Simulation summary

We ran r2SCAN on the (010) surface of MgZnO2 in Pna21 (ending in MgZnO2 over MgZnO2, pattern: 1 of 2 that end so) and found that its outward displacement of the outermost O atoms relative to the slab centre is -0.01 angstrom, its outward displacement of the outermost Mg atoms relative to the slab centre is -0.11 angstrom and its outward displacement of the outermost Zn atoms relative to the slab centre is -0.25 angstrom.
When monoclinic BiCuMgS<sub>3</sub>(10-1) in #11 (top layer Bi, then S) is calculated with r2SCAN, the outward displacement of the outermost Bi atoms relative to the slab centre is -0.36 angstrom.
We ran r2SCAN on monoclinic Sr<sub>3</sub>Al<sub>2</sub>P<sub>4</sub>(101) in #15 (top layer Al, then P) and found that its outward displacement of the outermost Al atoms relative to the slab centre is -0.68 angstrom.
When the (110) surface of Fe3O4 in Imma (ending in half a plane of Fe over Fe2O4) is calculated with r2SCAN, the outward displacement of the outermost Fe atoms relative to the slab centre is -0.41 angstrom.
We ran r2SCAN+rVV10 on orthorhombic BiAsS<sub>3</sub>(101) in #62 (top layer S, then AsS and S) and found that its outward displacement of the outermost S atoms relative to the slab centre is 0.24 angstrom.
We ran r2SCAN+rVV10 on the (0001) surface of KGdS2 in R-3m (ending in half a plane of K over S) and found that its outward displacement of the outermost K atoms relative to the slab centre is -0.30 angstrom.
We ran r2SCAN+rVV10 on the (10-1) surface of Ge4Te3S in P2/c (ending in Ge4Te3S over Ge4Te3S) and found that its outward displacement of the outermost S atoms relative to the slab centre is -0.22 angstrom.
We ran r2SCAN on rhombohedral barium hexafluorogermanate(14-50) in #148 (top layer F (out of BaGeF<sub>2</sub>), then half a plane of F, half a plane of F, BaGeF (out of BaGeF<sub>2</sub>) and 2 F) and found that its outward displacement of the outermost F atoms relative to the slab centre is -0.04 angstrom.
We ran r2SCAN on Cu3Au-type PtCu<sub>3</sub>(111) (top layer PtCu<sub>3</sub>, then PtCu<sub>3</sub>) and found that its outward displacement of the outermost Pt atoms relative to the slab centre is -0.04 angstrom and its outward displacement of the outermost Cu atoms relative to the slab centre is -0.03 angstrom.
We ran r2SCAN on the (110) surface of MgPtNbO6 in P42nm (ending in 3 O over Mg2Pt2Nb2O6) and found that its outward displacement of the outermost O atoms relative to the slab centre is 0.05 angstrom.
When tetragonal Ba<sub>3</sub>Tb<sub>2</sub>O<sub>5</sub>Cl<sub>2</sub>(001) in #139 (top layer Cl, then Ba) is calculated with r2SCAN, the outward displacement of the outermost Cl atoms relative to the slab centre is 0.00 angstrom.
When orthorhombic SrLaAgSeS<sub>2</sub>(001) in #63 (top layer half a plane of SrAgSe, then S) is calculated with r2SCAN+rVV10, the outward displacement of the outermost Sr atoms relative to the slab centre is -0.98 angstrom, the outward displacement of the outermost Se atoms relative to the slab centre is 0.09 angstrom and the outward displacement of the outermost Ag atoms relative to the slab centre is -0.16 angstrom.
When orthorhombic Sc<sub>5</sub>In<sub>2</sub>Te<sub>2</sub>(100) in #64 (top layer Te, then 2 Sc) is calculated with r2SCAN, the outward displacement of the outermost Te atoms relative to the slab centre is 0.05 angstrom.
We ran r2SCAN on the (110) surface of Zr2Ir in I4/mcm (ending in half a plane of Zr over Zr) and found that its outward displacement of the outermost Zr atoms relative to the slab centre is -0.31 angstrom.
When the (102) surface of ZnTiN2 in I-42d (ending in ZnTiN2 over ZnTiN2) is calculated with r2SCAN, the outward displacement of the outermost Ti atoms relative to the slab centre is 0.00 angstrom and the outward displacement of the outermost Zn atoms relative to the slab centre is -0.29 angstrom.
When tetragonal ScTaGe(001) in #129 (top layer Sc, then Ge) is calculated with r2SCAN, the outward displacement of the outermost Sc atoms relative to the slab centre is -0.15 angstrom.
We ran r2SCAN+rVV10 on the (101) surface of CuHg2GaSe4 in I-42m (ending in half a plane of Cu over Se) and found that its outward displacement of the outermost Cu atoms relative to the slab centre is -1.14 angstrom.
When the (213) surface of Ag2PdF4 in I4/mmm (ending in F (out of AgF2) over AgF (out of AgF2) and Pd) is calculated with r2SCAN, the outward displacement of the outermost F atoms relative to the slab centre is -0.17 angstrom.
When B2 cobalt aluminide(110) (top layer CoAl, then CoAl) is calculated with r2SCAN, the outward displacement of the outermost Co atoms relative to the slab centre is -0.01 angstrom and the outward displacement of the outermost Al atoms relative to the slab centre is 0.05 angstrom.
When trigonal IrGe<sub>4</sub>(10-10) in #152 (top layer Ge, then Ge) is calculated with r2SCAN, the outward displacement of the outermost Ge atoms relative to the slab centre is -0.29 angstrom.
When tetragonal Ag<sub>2</sub>AlBO<sub>4</sub>(100) in #82 (top layer O, then O) is calculated with r2SCAN, the outward displacement of the outermost O atoms relative to the slab centre is -0.22 angstrom.
When the (110) surface of La3CuO6 in P2/m (ending in O over O and LaO) is calculated with r2SCAN, the outward displacement of the outermost O atoms relative to the slab centre is -0.28 angstrom.
When triclinic Ag<sub>2</sub>Te<sub>4</sub>O<sub>11</sub>(100) in #2 (top layer O (out of AgTeO<sub>4</sub>), then half a plane of Ag<sub>2</sub>Te<sub>2</sub>, O, O, AgTeO<sub>3</sub> (out of AgTeO<sub>4</sub>) and 3 O) is calculated with r2SCAN, the outward displacement of the outermost O atoms relative to the slab centre is -0.48 angstrom.
When tetragonal UAsP(001) in #129 (top layer P, then U) is calculated with r2SCAN, the outward displacement of the outermost P atoms relative to the slab centre is 0.07 angstrom.